DFT results

compound	space group	system	theory	remark	ΔE_sub [eV]
Mg3Sc3CuGe2	#157	Ga substituting for Ge, 1 out of 6	MACE-MPA-0 (machine-learned potential)	-	0.6
YRh2Sn	#139	In substituting for Sn, 1 out of 8	optB88-vdW	doubtful: it includes the strain energy of another functional's geometry	0.1
Au4In5Sn3	#8	Ga substituting for In (site 3 of 5), 1 out of 15	PBEsol	-	0.1
Ta3Sn	#123	Pb substituting for Sn, 1 out of 8	r²SCAN+rVV10	-	1.1
Ca5Zn3	#69	Cu substituting for Zn (8-fold site), 1 out of 12	HSE06	doubtful: it includes the strain energy of another functional's geometry	0.4
chalcopyrite silver aluminium selenide	-	Pd substituting for Ag, 1 out of 10	MACE-MPA-0+D3(BJ) (machine-learned potential)	-	0.6
Sr2Rh5Sb4	#69	Ge substituting for Sb, 1 out of 12	SevenNet-0 (machine-learned potential)	-	-0.4
BeZnS2	#122	B substituting for Zn, 1 out of 8	r2SCAN	-	4.1
Y2Ir3Zn	#166	Mn substituting for Ir, 1 out of 12	r²SCAN+rVV10	-	0.6
NbAu3	P4/mmm	Zn substituting for Au (next to 8 Au and 4 Nb), 1 in 24	r²SCAN+SOC	doubtful: it includes the strain energy of another functional's geometry	-0.1
Zr4PtGa	#97	Hf substituting for Zr, 1 out of 16	PBEsol	-	0.1
ZrPd3Ge2	Pmc21	Al substituting for Ge (next to 8 Pd and 1 Zr), 1 in 8	r2SCAN	-	-0.6
tantalum monoboride	#63	Zr substituting for Ta, 1 out of 14	SevenNet-l3i5 (machine-learned potential)	-	0.3
InGa5As3Sb3	#1	Zn substituting for Ga (site 4 of 5), 1 out of 20	SOGGA	doubtful	0.4
CsCl-type PdCu	-	Hf substituting for Cu, 1 out of 16	r2SCAN	-	-3.2
Sb2Se2Te	#166	Al substituting for Sb, 1 out of 26	MS-B86bl	doubtful: it includes the strain energy of another functional's geometry	-1.1